Computed values

r2SCAN+U gives HfTaVO6 (space group P42nm) a mean atomic volume of 12 Å³/atom. DFT (r2SCAN) gives Co2NiPt (space group Pmm2) a mean atomic volume of 12 Å³/atom. DFT (r2SCAN) predicts that VBAsO (space group P4/nmm) has a mean atomic volume of 14 Å³/atom. r2SCAN+rVV10 predicts that Pr4SiBr6 (space group Pbam) has a mean atomic volume of 37 Å³/atom. DFT (r2SCAN) predicts that ScNi2B2C (space group I4/mmm) has a mean atomic volume of 10 Å³/atom. r2SCAN+U predicts that Ca2YMoO6 (space group P21/c) has a mean atomic volume of 13 Å³/atom. r2SCAN+U predicts that PbCo2SbO6 (space group R3) has a mean atomic volume of 14 Å³/atom. DFT (r2SCAN) predicts that Ba2SrMg3 (space group P4/mmm) has a mean atomic volume of 40 Å³/atom.